r2SCAN gives Pb<sub>2</sub>SnF<sub>6</sub> in C2/c a volumetric mass density of 6.56 g/cm^3 and a cohesive energy E<sub>c</sub> of 4.01 eV atom⁻¹. r2SCAN gives HgPdF<sub>6</sub> in R-3 an E<sub>form</sub> of -1.54 eV atom⁻¹. r2SCAN+D4 gives Si<sub>3</sub>H(NH<sub>2</sub>)NCl<sub>7</sub> in P1 a V/N of 22.2 Å³/atom. PBE predicts that Ba<sub>2</sub>YInS<sub>5</sub> in Cmc2<sub>1</sub> has a V/N of 27.4 Å³/atom. r2SCAN+rVV10 gives CsLa2CuSe4 in R3m (no spin) a volumetric mass density of 5.40 g/cm^3 and a cohesive energy E<sub>c</sub> of 4.76 eV atom⁻¹. r2SCAN gives VAs<sub>2</sub> (vanadium diarsenide) in C2/m an E<sub>form</sub> of -0.43 eV atom⁻¹. r2SCAN gives SrNiSi<sub>3</sub> in I4mm a V/N of 17.0 Å³/atom. r2SCAN gives K<sub>2</sub>TiSiO<sub>5</sub> in Cmc2<sub>1</sub> an E<sub>form</sub> of -2.80 eV atom⁻¹. r2SCAN predicts that IrAu<sub>4</sub>Zn<sub>5</sub> in P4/m has a volumetric mass density of 14.24 g/cm^3, a ΔE vs. competing phases of 3 meV atom⁻¹, a cohesive energy E<sub>c</sub> of 3.04 eV atom⁻¹ and a total DOS at the Fermi energy of 0.26 per eV per atom. r2SCAN predicts that LiGaH<sub>4</sub> (lithium gallium hydride) in Cc (spin polarisation off) has a volumetric mass density of 1.56 g/cm^3 and a cohesive energy E<sub>c</sub> of 2.43 eV atom⁻¹. r2SCAN predicts that β-silver tetraiodomercurate has an electronic dielectric permittivity ε<sub>el</sub> (r2SCAN meta-GGA) of 5.24. r2SCANh gives KAlTiO<sub>4</sub> in R3 an E<sub>form</sub> of -3.06 eV atom⁻¹. PBE0 gives K2NiF4-type potassium tetrafluorozincate a calculated E<sub>g</sub>^dir of 8.75 eV, a volumetric mass density of 3.33 g/cm^3 and a ΔE vs. competing phases of -5 meV atom⁻¹. r2SCAN+rVV10 gives K<sub>2</sub>Mn<sub>3</sub>S<sub>4</sub> in C2/m an E<sub>form</sub> of -1.26 eV atom⁻¹. r2SCAN+rVV10 predicts that Cs2CaTa2O7 in I4/mmm has a shear modulus G of 55 GPa and a Young's modulus of 135 GPa. r2SCAN gives YAgO<sub>2</sub> in R-3m a V/N of 16.5 Å³/atom.